DFT results

| compound | space group | system | functional | result |
|---|---|---|---|---|
| cubic scandium mononitride | - | +1.12% shear deformation between [110] and [001] | DFT (PBEsol) | average nearest-neighbor distance 2.236 Å; minimum first-shell distance around Sc 2.236 Å; longest Sc bond length in the first coordination shell 2.236 Å |
| tetragonal Nb2S5 | #139 | - | DFT (LDA) | cell volume per atom 33 A^3/atom |
| Co2Ni2As3P | Pmm2 | at 20 GPa | DFT (PBEsol) | a 3.414 Å; lattice parameter b 4.774 Å; lattice parameter c 5.880 Å; theoretical density 8.508 g/cm³; average nearest-neighbor distance 2.263 Å |
| BaGdMn2O5 | P4/mmm | - | PBE+U | net spin moment 0.2 μ_B/atom |